FeAsP in Pmn21, at 300 K by r²SCAN → frequency below which heat is carried in 100 nm grains (50%) 163 cm-1, frequency below which heat is carried in 100 nm grains (90%) 295 cm-1